{"compound": "BaB2C2", "space_group": "P4/mbm", "method": "r2SCAN", "density [g/cm³]": 4.57, "energy above competing phases [meV/atom]": 32, "cohesive energy [eV/atom]": 6.23, "states at Fermi level [per eV per atom]": 0.04}